DFT results

Within DFT (r2SCAN), tetragonal CoGe2MnSc [I-4m2] is found to have a magnetisation of 0.60 T and a spin polarisation at Fermi level of 36 %.